DFT results

| Formula | Symmetry | Case | Functional | DOS within ~0.4 eV of E_F [states/eV per atom] |
|---|---|---|---|---|
| Zr5P2S4 | R-3m | - | r²SCAN | 0.345 |
| Al4Ag5 | I4/mmm | - | r2SCAN+D3(BJ) | 0.311 |
| A15 PdV3 | - | Ru on the Pd site, 1 out of 8 | r2SCAN+SOC | 1.173 |
| SnZr4Se5Te5 | P3m1 | As on the Te site (site 5 of 5), 1 out of 15 | HSEsol | 0.162 |